Calculations on In4Bi3Sb (P-43m) with GAM yield a formation energy referenced to the F-43m phases of InSb and InBi of 5.741 meV per atom. With DFT (LDA), we obtain for In2BiSb (P-4m2, no. 115) (remark: doubtful: it includes the strain energy of another functional's geometry) a formation energy referenced to the F-43m phases of InSb and InBi of 4.754 meV per atom.